Calculated properties

| formula | space group | system | method | remark | result |
|---|---|---|---|---|---|
| amorphous InGaZnO4 with 6.9 OH per nm² | - | band of the Si-O stretch of O bonded to Ga and Si (one mode per cell) at the reacting site before the step O-H* + O-SiH2(NEt2)* → (O)2SiH2* + HNEt2 (earlier: SiH2(NEt2)2 binds at O-H and loses NEt2 as HNEt2), 1.2 nm² cell | r2SCAN+rVV10 | one small patch, and a learned potential made the glass | average length of the stretching bonds 1.621 Å; k∥ (Cartesian, interatomic, along the bond) 27.9 eV/Å²; contribution of the assigned motion to the band 58 % |
| H2* → 2 H* on the (100) facet of RuAl, Al-terminated and precovered with 5.6 I per nm² | - | 1.07 nm² of surface per periodic cell | rev-vdW-DF2 | this method missed its lab check on clean surfaces' barriers; a stray imaginary mode, so a lower structure may lie near | activation energy (Ea) relative to the adsorbed reactant state 0.92 eV |
| homogeneous gas-phase silylation step Sn(CH3)4 + Si2H6 → Sn(SiH3)(CH3)3 + SiH3CH3 | - | - | ωB97M-V//ωB97X-D3(BJ) | not checked against measurements | 298 K activation enthalpy for the singlet channel measured from the separated-reactant asymptote 271.0 kJ mol⁻¹ |
| bixbyite indium oxide | - | (O_i + Mo_In) complex, charge 0, spin 1/2, on the In site with 6 O at a mean 2.19 Å, about C1 symmetry, nucleus: O with 1 Mo at 1.80 Å and 2 In at 2.21 to 2.30 Å, part of the defect, 1.8 Å from the atom with the most spin | HSE06 hybrid DFT | - | l = 1 component of the spin population in the atom's PAW sphere -0.031 electrons |
| amorphous InZnO_x (In/Zn = 2/1) | - | O atom (bonded to 2 In and 1 Zn; 2.90 Å from the defect) at interstitial H (charge -1; as a hydroxyl; nearest metals In at 2.4 Å, In at 2.5 Å, Zn at 2.6 Å, In at 2.7 Å and In at 2.8 Å) | LAK on r2SCAN geometries | such values missed their lab check; a learned potential made the glass; it may ionize in a larger cell; metals trap two of the electrons, and in HSE06 such forms are almost never as stable as charge +1; includes a lasting rearrangement of the glass | nuclear quadrupole coupling constant C_Q of ¹⁷O 4.19 MHz |
| Si–Si bond of the Si cluster SiH(SiH3)2–SiH3 oxidized by aqueous H2O2 in the presence of H3O⁺ | - | 1 mol dm⁻³ preassociated etchant, 3 further water molecules treated explicitly, oxidation in one elementary step | LC-ωPBE-D3(BJ)/SMD//B3LYP-D4 | this method missed its lab check | G_rel of the reactant complex (RC) at 25 °C, with the infinitely separated reactants set to zero 22.9 kJ mol⁻¹; Gibbs energy of the transition state relative to the separated reactants (2 Si-O bonds form, Si-Si breaks, O-O breaks and 3 H transfers, 25 °C) 148.8 kJ mol⁻¹ |
| cubic In2O3 (Ia-3) doped with 1.9×10²¹ cm⁻³ I (4.17% of the O sites) | - | neutral dopants in a periodic supercell, undoped r2SCAN lattice parameters, without SOC | r2SCAN meta-GGA | the same calculation in HSE06 missed its lab check | EF − E_VBM 3.439 eV; upward shift of the absorption onset energy 1.816 eV; electron effective mass from the plasma frequency 0.476 mₑ; ħω_p 2.35 eV |
| alpha-quartz GeO2 | P3121 | Al on Ge's site next to F on O's site, charge +1, spin 1/2, about C1 symmetry, nucleus: Ge with 4 O at 1.72 to 1.84 Å, 1.84 Å from the atom with the most spin | PBEsol on HSE06 geometries | HSE06, which gave the structure, may spread the hole too far; the isotropic part lacks core polarization | ⁷³Ge isotropic HF parameter a 9.38 MHz; ⁷³Ge dipolar hyperfine constant T (A∥ = a_iso + 2T) 0.24 MHz |